DFT results

Calculations on monoclinic LiSeAsS (Cm, monoclinic) (+1% (100) biaxial strain, out-of-plane dimension fixed) with MN12-SX yield a theoretical VBM–CBM gap of 1.1 eV.
With HISS, we obtain for orthorhombic RhIrV2 (Cmmm, orthorhombic) a theoretical VBM–CBM gap of 0.0 eV.
Calculations on triclinic C4H6Cl10Ge4 (P-1, triclinic) (ε_[010] = -0.5%, uniaxial) with HISS yield a theoretical VBM–CBM gap of 6.0 eV.
Calculations on monoclinic Pd5Ir (C2/m, monoclinic) (with the lattice vectors of IrNi5) with r2SCAN-L yield a theoretical VBM–CBM gap of 0.0 eV.
Calculations on trigonal yttrium sesquiselenide (P-3m1, trigonal) (+0.75% shear, axes [1-100] and [0001]) with GW (G0W0@PBEsol) yield a theoretical VBM–CBM gap of 2.0 eV.
With HISS, we obtain for monoclinic Ir3Ag2Co2 (Cm, monoclinic) ((001) biaxial strain, ε = -1.6%) a theoretical VBM–CBM gap of 0.0 eV.
Calculations on rhombohedral Al4RhRu2 (R-3m, rhombohedral) with optB86b-vdW yield a theoretical VBM–CBM gap of 0.0 eV.
With HSE06+D3(BJ), we obtain for orthorhombic titanium triselenide (Cmcm, orthorhombic) (remark: doubtful) a theoretical VBM–CBM gap of 0.4 eV.
With r²SCAN, we obtain for rhombohedral Sn2RbCsO3 (R-3m, rhombohedral) a theoretical VBM–CBM gap of 1.4 eV.
Calculations on tetragonal strontium indium sulfide (I422, tetragonal) with HSE yield a theoretical VBM–CBM gap of 3.3 eV.
With GGA-PBEsol, we obtain for rhombohedral BiOsSr2O6 (R-3, rhombohedral) (with the lattice vectors of Ba2OsBiO6) (remark: doubtful: the gap is so narrow that the bands may be crossed or inverted) a theoretical VBM–CBM gap of 0.1 eV.
Calculations on tetragonal Mn2NbZr (P4/mmm, tetragonal) with r²SCAN yield a theoretical VBM–CBM gap of 0.0 eV.
With LAK, we obtain for cubic BiRuO3 (Pm-3m, cubic) a theoretical VBM–CBM gap of 0.0 eV.
Calculations on hexagonal Ag5Si (P-62m, hexagonal) with HSE yield a theoretical VBM–CBM gap of 0.0 eV.
With MS1, we obtain for orthorhombic Ta3Zr3Si4 (Amm2, orthorhombic) a theoretical VBM–CBM gap of 0.0 eV.
With GGA-PBEsol, we obtain for tetragonal GaIn2Sc4N7 (I4mm, tetragonal) (ε_[001] = +2.4%, uniaxial) (remark: doubtful: the gap is so narrow that the bands may be crossed or inverted) a theoretical VBM–CBM gap of 0.1 eV.
Calculations on tetragonal MnCs2F5 (P4/mmm, tetragonal) with r2SCANh (remark: not the ground state; doubtful) yield a theoretical VBM–CBM gap of 2.2 eV.
Calculations on C2N2O6S2 (C2/c) (at 4.5 GPa) with DFT-LDA yield a theoretical VBM–CBM gap of 3.6 eV.
With HSE, we obtain for orthorhombic Al3In5PSb7 (Pmm2, orthorhombic) a theoretical VBM–CBM gap of 0.6 eV.
With DD-PBE0, we obtain for monoclinic YNa2SbO4 (P2/m, monoclinic) a theoretical VBM–CBM gap of 2.6 eV.
Calculations on orthorhombic Rh2TaB4 (Immm, orthorhombic) with HSE yield a theoretical VBM–CBM gap of 0.0 eV.
Calculations on TiCo2Sn (P4/mmm) with PBEsol+SOC yield a theoretical VBM–CBM gap of 0.0 eV.
Calculations on TlGeP (P3m1) with OFR2 yield a theoretical VBM–CBM gap of 0.0 eV.
With r2SCAN+rVV10, we obtain for HfZrCo2B6 (C2/m) (on the lattice of HfTiCo2B6) a theoretical VBM–CBM gap of 0.0 eV.